DFT results

amorphous In-Ga-Zn-O (In:Ga:Zn = 2:1:1), In atom (bonded to 5 O; 2.59 Å from the defect) at interstitial H (charge -1; as a hydroxyl; nearest metals Ga at 2.4 Å, Zn at 2.5 Å, In at 2.6 Å, Zn at 2.7 Å and Ga at 3.1 Å) by HSE06 on r2SCAN geometries (remark: such values missed their lab check, which had only other elements; a learned potential made the glass; metals trap two of the electrons, and in HSE06 such forms are almost never as stable as charge +1; includes a lasting rearrangement of the glass) -> ¹¹⁵In C_Q -227 MHz
Al₂O₃ (R3̄c, rhombohedral), corundum structure, (0001)[11̄00] shear, all other stress components relaxed by RPBE (remark: not checked against measurements) -> engineering shear strain at peak shear stress 16.3 %
the aqueous reaction H2O2 + GeH2(OH)(SnH3) → H2O + GeH2(OH)(OSnH3), undissociated molecules at 1 mol/L in pure water, no explicit solvent by LC-ωPBE-D3(BJ)/SMD//B3LYP-D4 (remark: checked against only a few measurements) -> ΔG_rxn at 25 °C -359.0 kJ/mol
reaction Ir(acac)(CO)2* + H* → Ir(CO)2* + Hacac* on Al/Ir-terminated IrAl(110), Hacac: acetylacetone (enol), acac: acetylacetonate by rev-vdW-DF2 (remark: this method missed its lab check; the saddle is only one stage's, and another may be higher; DFT didn't follow the whole path) -> E_a relative to separately adsorbed reactants 1.39 eV
amorphous In-Ga-Zn-O (In:Ga:Zn = 3:2:1), Ga atom (bonded to 5 O at 1.86 to 2.24 Å), defect-free quenched configuration #2 by HSE06 on r2SCAN geometries (remark: such values missed their lab check; a learned potential made the glass) -> ⁷¹Ga NMR quadrupolar coupling parameter C_Q 11.5 MHz
aqueous conversion of [RuF(OH)3(H2O)2] (octahedral, triplet) to [RuF(OH)3(H2O)] (trigonal bipyramidal, singlet), any H2O consumed or released counted as liquid water by ωB97M-V/SMD//B3LYP-D4 with no outer waters (remark: not checked against measurements) -> standard Gibbs free energy change at 25 °C 2.2 kJ/mol
Ga₂O₃ (amorphous), Ga atom (bonded to 4 O; 3.99 Å from the defect) at interstitial H (charge -1; as a hydroxyl; nearest metals Ga at 2.4 Å, Ga at 2.4 Å, Ga at 2.5 Å, Ga at 2.8 Å and Ga at 3.2 Å) by r2SCAN meta-GGA (remark: such values missed their lab check; a learned potential made the glass; metals trap two of the electrons, and in HSE06 such forms are almost never as stable as charge +1; includes a lasting rearrangement of the glass; the sign means little, as η is near 1) -> ⁷¹Ga NMR quadrupolar coupling parameter C_Q -18.1 MHz, quadrupolar asymmetry parameter η_Q 0.93
OC(O)CC(O)CFO on Cu(111) by rev-vdW-DF2 (remark: some starts fell apart, so it may be short-lived) -> sum of net atomic Bader charges over the adsorbate -1.38 e, work function shift on adsorption at 1 adsorbate per 0.9 nm² 1.67 eV, ω_max of the adsorbate (harmonic) 1820 1/cm
clean Mo(110) surface, MoCl5 adsorbed on a full inhibitor layer of CF3COOH (bound by CF3COOH → C2OF3* + O* + ½ H2; 3.9 per nm²), less one molecule per cell,, A = 1.54 nm² per cell by transition-state theory on rev-vdW-DF2//r2SCAN+rVV10 (remark: not checked against measurements; the inhibitors move aside, over an unknown barrier; with estimated vibrations) -> Arrhenius activation energy of molecular desorption at 400 °C 1.64 eV, lg(k_des/s⁻¹), molecular desorption, T = 250 °C 2.3, lg(k_des/s⁻¹), molecular desorption, T = 400 °C 5.8, lg(k_des/s⁻¹), molecular desorption, T = 550 °C 8.0
Al₀.₅Ga₀.₅N/GaN(0001) with the Al₀.₅Ga₀.₅N coherently strained to the substrate, Al atom (bonded to 4 N at 1.89 to 1.91 Å; 6.0 Å into the Al0.5Ga0.5N from the interface at the N face (000-1) of GaN) in a stack by PBEsol ΔSCF on HSE06 geometries (remark: atoms' shifts narrowly missed their lab check; one small model of the interface; the alloy is an ordered stand-in; the frozen core made Al's shifts 12% off in test molecules) -> Al 2p core-electron binding energy shift (ΔCEBE), with the Al₀.₅Ga₀.₅N interior average set to zero -0.01 eV, initial-state Al 2p CLS (vs. Al₀.₅Ga₀.₅N interior average) -0.01 eV, total minus initial-state Al 2p core-level shift (both relative to the mean line inside the Al₀.₅Ga₀.₅N) 0.00 eV
GeILa (P3̄m1, trigonal), relaxed using the r2SCAN functional by r2SCAN + Boltzmann transport with a constant mean free path (remark: this method missed its lab check; without dispersion, so weakly bound layers or chains may lie too far apart; so anisotropic that a polycrystal's value can lie far from the mean; numerically unsure, as it hardly conducts in one direction) -> apparent carrier concentration from the magnitude of the mean Hall coefficient at 295 K 0.237 ×10²² cm⁻³
Ge dangling bond with mixed back-bonding (two Si, one Ge) near SiO₂-covered relaxed Si₀.₅Ge₀.₅(001), 0.9 Å into the Si0.5Ge0.5 from interface 1, total charge 0, reaction: Ge• + HF → Ge-F + H by r2SCAN+rVV10 + transition-state theory with a kT/h prefactor (remark: one path at one site in one model; the released atom ends up bonded, not free; not checked against measurements) -> log10 of the forward rate constant (s⁻¹) from the ZPE-corrected barrier at 125 °C 0.4, log10 of the forward rate constant (s⁻¹) from the ZPE-corrected barrier at 400 °C 5.7
amorphous In-Ga-Zn-O (In:Ga:Zn = 1:4:1), Ga atom (bonded to 5 O at 1.86 to 2.29 Å), defect-free quenched configuration #2 by HSE06 on r2SCAN geometries (remark: such values missed their lab check; a learned potential made the glass) -> ⁷¹Ga NMR quadrupolar coupling parameter C_Q -21.0 MHz
an isolated pair of neutral Be and Nb atoms, lowest electronic state found, relative to the separate atoms by scalar-relativistic PBE0 (remark: not checked against measurements) -> interaction energy at a separation of 0.1 Å 11189.8 eV, interaction energy at a separation of 0.125 Å 7713.2 eV, interaction energy at a separation of 0.15 Å 5572.8 eV, interaction energy at a separation of 0.2 Å 3245.4 eV, interaction energy at a separation of 0.25 Å 2106.6 eV, interaction energy at a separation of 0.3 Å 1445.0 eV
amorphous ternary oxide containing gallium and zinc in a mole ratio of 1 to 1, O atom (bonded to 2 Ga and 1 Zn at 1.87 to 1.99 Å), defect-free quenched configuration #1 by r2SCAN meta-GGA (remark: such values missed their lab check; a learned potential made the glass) -> ¹⁷O QCC (C_Q) -4.95 MHz, quadrupolar asymmetry parameter η_Q 0.89
InGaZnO₄ (amorphous), In atom (bonded to 7 O; 3.87 Å from the defect) at an O vacancy holding one H (charge -1; as H on metal; the missing O was bonded to 2 In and 1 Zn; nearest metals In at 2.0 Å, In at 2.1 Å, Zn at 2.4 Å, Ga at 2.8 Å and Ga at 2.9 Å) by HSE06 on r2SCAN geometries (remark: such values missed their lab check, which had only other elements; a learned potential made the glass; metals trap two of the electrons, and in HSE06 such forms are almost never as stable as charge +1) -> ¹¹⁵In C_Q 280 MHz
the gas-phase oxidative addition Ir(EtCp) + CH3OH → IrH(CH3O)(EtCp) by r2SCAN-D4//ωB97X-D3(BJ) (remark: the same calculation in ωB97M-V missed its lab check on activation energies; strong spin-orbit coupling is left out) -> enthalpy of the singlet transition state relative to the separated reactants at 298 K -86.7 kJ/mol
a-SiO₂ (4.1 OH/nm²), Si atom (in C6H16NSi; bonded to N and 2 C, and to O of the surface) of the adsorbed product of the step O-H* + SiMe3(NEt2) → O-SiMe2(NEt2)* + CH4, adsorbed at an areal density of 0.69/nm² by r2SCAN ΔSCF on r2SCAN+rVV10 geometries (remark: not checked against measurements; one small patch, and a learned potential made the glass; the surface is metastable, as it has a lower form; the product may have lower forms) -> core-level Si 2p3/2 binding-energy shift (relative to Si bonded to N and 3 C in gaseous SiMe3(NEt2)) 1.20 eV, initial-state part of the Si 2p3/2 shift (relative to Si bonded to N and 3 C in gaseous SiMe3(NEt2)) 1.64 eV, final-state (screening) part of the Si 2p3/2 shift (relative to Si bonded to N and 3 C in gaseous SiMe3(NEt2)) -0.44 eV
F_Si in TiSi(210) (top surface layer, Si/Ti-terminated), axes b < c < a, F relaxes off the site by r2SCAN+rVV10 on rescaled rev-vdW-DF2 geometries (remark: the same calculation in rev-vdW-DF2 missed its lab check on pure metals) -> E_sub (F from HF(g) − ½H₂(g), Si to Si(s)) -0.23 eV, segregation energy relative to the equivalent site 5.0 Å below the surface (negative if this site is favored) -1.61 eV
clean W(110) surface, C atom (in C6H6N; bonded to H and 2 C, and to W of the surface; C-C 1.43 to 1.46 Å, C-surface W 2.49 Å) of the adsorbed product of the step aniline → NHPh* + H* (aniline dissociates at a bond to H), adsorbed at an areal density of 0.88/nm² by RPBE ΔSCF on r2SCAN+rVV10 geometries (remark: not checked against measurements; the product may have lower forms) -> C 1s core-electron binding energy shift (ΔCEBE) relative to C attached to H and 2 C in an isolated aniline molecule (adjacent heavy atoms at 1.39 and 1.40 Å), after adding the adsorbate-free slab's work function -0.60 eV
N vacancy with added 2 H near the interface of Si3N4 on Si(001), in the silicon, 0.1 Å away from interface 1 by r2SCAN meta-GGA (remark: one site in one model; this method missed its lab check) -> silicon-hydrogen bond length, charge state 0 1.491 Å, harmonic Si–H stretching wavenumber in charge state 0 2125 1/cm, fundamental Si-H stretch frequency (anharmonic), charge state 0 2040 1/cm, harmonic ω(Si-D) at charge state 0 1529 1/cm, anharmonic Si-D stretch wavenumber at charge state 0 1485 1/cm
Ge, boron-vacancy complex (B(Ge)–V(Ge)), at the measured lattice, charge 0, spin 1/2, about Cs symmetry, nucleus: Ge with 3 Ge at 2.47 to 2.54 Å, 3.61 Å from the atom with the most spin, mean of 2 alike by DD-PBE0 on HSE06 geometries (remark: sensitive to the k-mesh; rough, as it's sensitive to the k-mesh; the isotropic part lacks core polarization) -> a_iso(⁷³Ge) -29.0 MHz, b(⁷³Ge) (hyperfine tensor with A∥ = a + 2b) -1.01 MHz
hydroxylated m-ZrO₂(1̄11) with 4.5 bridging OH/nm², tetrakis(dimethylamido)zirconium adsorbed on a full inhibitor layer of bis(dimethylamino)dimethylsilane (bound by SiMe2(NMe2)2 + H* → SiC4H12N* + C2H7N; 2.3 per nm²), less one molecule per cell,, A = 1.33 nm² per cell by rev-vdW-DF2//r2SCAN+rVV10 (remark: not checked against measurements) -> ΔE_ads for the molecularly adsorbed state (negative = stable) -1.56 eV
SiON wet-etch step in which OH⁻ cleaves the Si-N bond of the model cluster Si(NHSiH₃)(OSiH₃)(OH)-NHSiH₃ in water, 3 added explicit waters, c(etchant) = 1 mol/L, along the associative path by PBE0-D3(BJ)/SMD//B3LYP-D4 (remark: this method missed its lab check; the change with temperature is unreliable; ωB97M-V's Si-N barriers are far below those from measured etch rates) -> log10 k (Eyring, per bond, k in s⁻¹, 80 °C, 1 M etchant) 4.6
the gas-phase reaction Hf(iBu)Cl3 → HfCl3 + iBu by a collision-limit estimate on CCSD(T)//PBE0-D3(BJ) (remark: not checked against measurements) -> log10 of the upper limit to the high-pressure-limit rate constant (s⁻¹) at 200 °C -14.4, log10 of the upper limit to the high-pressure-limit rate constant (s⁻¹) at 300 °C -8.4, log10 of the upper limit to the high-pressure-limit rate constant (s⁻¹) at 400 °C -4.2
fluorinated monoclinic HfO2(001), with 7.6 bridging F per nm², etch step *HfF2 + HCl(g) → *HfF2-Cl + H (on 1 O) (HCl splitting its H-Cl bond), surface area of 1.06 nm² per cell by RPBE//r2SCAN+rVV10 (remark: not checked against measurements; the surface is metastable, as it has a lower form) -> reaction energy ΔE_r from the isolated reactants to the product -0.61 eV
wurtzite Ga0.75Sc0.25N with Gd on 2.08% of the cation sites, stress-free, one quasi-random Ga35Sc12GdN48 cell by DFT (PBEsol) (remark: not checked against measurements) -> longitudinal wave velocity along the c axis at constant electric displacement 7.00 km s⁻¹
WBr_ads + H_ads -> W_ads + HBr_ads on t-WSi₂(112) (Si-terminated) by harmonic transition-state theory on r2SCAN+rVV10//rev-vdW-DF2 (remark: the same calculation in rev-vdW-DF2 missed its lab check on barriers; no saddle was found on the path) -> common logarithm of the rate constant of the forward reaction in s⁻¹ per site, at 200 °C and unit coverages -19.4, common logarithm of the rate constant of the forward reaction in s⁻¹ per site, at 300 °C and unit coverages -13.5, common logarithm of the rate constant of the forward reaction in s⁻¹ per site, at 400 °C and unit coverages -9.3
amorphous In-Ga-Zn oxide (In:Ga:Zn = 1:3:6), Zn atom (bonded to 4 O at 1.86 to 2.46 Å), defect-free, quenched sample 4 by r2SCAN meta-GGA (remark: such values missed their lab check; a learned potential made the glass) -> ⁶⁷Zn quadrupolar coupling constant C_Q -38.6 MHz, quadrupolar asymmetry parameter η_Q 0.70
wz-AlN:Mg,Hf with 12.5% Mg and 12.5% Hf as percentages of all cation sites, zero stress, one Al₃₆Mg₆Hf₆N₄₈ special quasirandom structure (SQS), single-domain by DFT (PBEsol) (remark: not checked against measurements) -> piezoelectric coefficient e33 2.54 C/m2, piezoelectric coefficient e31 -0.77 C/m2, piezoelectric coefficient e15 -0.29 C/m2, effective piezoelectric stress coefficient e31,f of a clamped film -2.14 C/m2
Ge (Fd-3m) with B on 0.781% of the Ge sites (3.4×10²⁰ cm⁻³), periodic array of neutral dopants, at the undoped r2SCAN lattice, no spin-orbit coupling, conduction band edge taken at L by TASK on r2SCAN geometries (remark: not checked against measurements) -> number of valence-band holes per acceptor 1
unsupported (100) nanosheet comprising 8 cationic layers of antipolar Pbca-Hf₀.₅Zr₀.₅O₂, Miller indices referred to a 10.0 × 5.2 × 5.1 Å cell, alternating Hf and Zr planes, clean surface by r2SCAN+rVV10 (remark: not checked against measurements) -> CN_eff (cation layer 1 from the surface, two-face average) 5.4, CN_eff (cation layer 2 from the surface, two-face average) 6.8, CN_eff (cation layer 3 from the surface, two-face average) 6.9, CN_eff (cation layer 4 from the surface, two-face average) 6.9